{"compound": "tetragonal NbCuAl2", "space_group": "P4/mmm", "system": "copper-site zinc, sublattice concentration 1/8", "method": "HISS", "density of states within about 0.4 eV of the Fermi energy [states/eV per atom]": 0.180}
{"compound": "tetragonal RuRh4Al5(101) slab", "space_group": "P4/mmm", "system": "5.8 Å slab", "method": "PBEsol", "density of states within about 0.2 eV of the Fermi energy [states/eV per atom]": 0.633}
{"compound": "orthorhombic Mg2InAsN4", "space_group": "Pmn21", "method": "r²SCAN", "bulk elastic modulus [GPa]": 146}
{"compound": "RaSr2S3", "space_group": "P-3m1", "method": "PET-MAD-S 1.6 (machine-learned potential)", "frequency of the lowest Γ-point optical mode (negative values denote imaginary frequencies) [cm⁻¹]": 64.80}